First-principles data

| formula | space group | system | functional | remark | result |
|---|---|---|---|---|---|
| (11-20)-oriented Ti3WC4 surface | R-3m, rhombohedral | 7.7 Å film | GGA-PBE | - | theoretical bandgap energy 0.00 eV |
| ordered HgTe0.5Se0.5 | P-4m2, tetragonal | neutral H interstitial, 32-atom cell, from the pure elements | GGA-PBE | - | formation enthalpy 0.60 eV |
| Hf3S3Te2Se | - | nanosheet | GGA-PBEsol | - | electron affinity (EA) 4.82 eV |
| InAs | - | slab model of the (001) surface, about 14 Å thick | MS2 | - | electronic DOS in a window of about ±0.2 eV centered on the Fermi energy 0.614 states/eV per atom |
| (010)-oriented Nb2O5 surface | Pmmn, orthorhombic | 19.3 Å film | rSCAN | doubtful: it includes the strain energy of another functional's geometry | surface energy per unit area 0.72 J m⁻² |
| (001)-oriented Co3Fe2 surface | I4/mmm, tetragonal | 7.1 Å film | GGA-PBE | - | average nearest-neighbor distance ⟨d_NN⟩ 2.398 Å; z_max − z_min of the slab's atomic positions 5.465 Å; minimum distance between any two atoms 2.379 Å |
| CsCl-type AgLi | Pm-3m, cubic | - | PW91 | - | electronic DOS in a window of about ±0.2 eV centered on the Fermi energy 0.286 states/eV per atom; Fermi-surface average of v_F 10.31 10⁵ m/s |
| Co6Ir | C2/m, monoclinic | - | GGA-PBEsol | - | electronic DOS in a window of about ±0.2 eV centered on the Fermi energy 1.346 states/eV per atom; near-E_F spin polarization -41.11 %; maximum atom-resolved spin moment 1.684 Bohr magnetons |
| ordered Cs0.5K0.5TlO | P-1, triclinic | - | r²SCAN | - | heat of formation -1.08 eV per atom |
| Cu2Al5 | P-1 | (010) surface, 5.7 Å film | MACE-MPA-0 (machine-learned potential) | doubtful | surface energy per unit area 0.82 J m⁻² |
| Mg2SnGeO6 | R3 | Sb substituting for Sn, 1 in 4 | HSE06 | - | theoretical largest eigenvalue gap in the neighborhood of the Fermi level 2.330 eV; theoretical occupied-unoccupied gap 0.586 eV; total spin moment m_s of the cell 0.988 Bohr magnetons; maximum atom-resolved spin moment 0.248 Bohr magnetons |
| In2AuSb2 | P2/c, monoclinic | - | PET-OMAD-S (machine-learned potential) | - | heat of formation -0.05 eV per atom |